Calculated properties

1. Cu cluster of 4 atoms on the hydroxylated α-Al2O3(0001) surface, with 15.3 bridging OH per nm², no chemical reaction with the support: r2SCAN+rVV10 (remark: this method missed its lab check; the flat form isn't level) energy of the heaped or upright form less the flat-lying form -1.05 eV
2. 6-atom Ag cluster on the bare InP(110) surface, no chemical reaction with the support: r2SCAN+rVV10 (remark: this method missed its lab check; a larger cell may hold a lower, longer shape) energy of the heaped or upright form less the flat-lying form 0.02 eV
3. cluster of 4 Ag atoms on pristine, unpassivated wurtzite ZnO(10-10), no chemical reaction with the support: r2SCAN+rVV10 (remark: this method missed its lab check) energy of the heaped or upright form less the flat-lying form 0.67 eV
4. supported Ni_5 cluster on bare TiN(111), Ti-terminated, no chemical reaction with the support: RPBE (remark: the same calculation in r2SCAN+rVV10 missed its lab check; the slab's magnetism may be an artefact) energy of the heaped or upright form less the flat-lying form 1.74 eV
5. supported Rh_5 cluster on bare WC(0001), W-terminated, no chemical reaction with the support: r2SCAN+rVV10 (remark: this method missed its lab check; a larger cell may hold a lower, longer shape) energy of the heaped or upright form less the flat-lying form 2.86 eV
6. a 3-atom Sb cluster on W(110), unreacted with the surface: DFT-PBEsol (remark: the same calculation in r2SCAN+rVV10 missed its lab check) energy of the heaped or upright form less the flat-lying form 3.04 eV
7. a 6-atom Ni cluster on Ru(0001), with a quarter layer of O in hcp hollows (2×2), unreacted with the surface: RPBE (remark: the same calculation in r2SCAN+rVV10 missed its lab check; a larger cell may hold a lower, longer shape; rests on an intact structure that is metastable against reacting with the surface) energy of the heaped or upright form less the flat-lying form 0.55 eV
8. Ta_4 on clean Si(100)-p(2×2) with buckled dimers, no chemical reaction with the support: rev-vdW-DF2 (remark: the same calculation in r2SCAN+rVV10 missed its lab check; an atom lies within the surface; may include a change of the surface itself; the flat form isn't level) energy of the heaped or upright form less the flat-lying form 1.47 eV